Simulation summary

compound; symmetry; functional; remark; surface energy σ [J m⁻²]
(211) HgO₂Zn surface; No. 119; r²SCAN+rVV10; may be polar; 0.63